Cd1 Hf10 Zn1 [I4/mmm] | r²SCAN | calculated band gap: 0.0 eV
H1 Mg2 P1 [R-3m] | SCAN | calculated band gap: 2.3 eV
CSi2 [P2/m] | HSEsol | calculated band gap: 0.0 eV
Ag1 Ga2 La1 [R-3m] | HSE06 | calculated band gap: 0.0 eV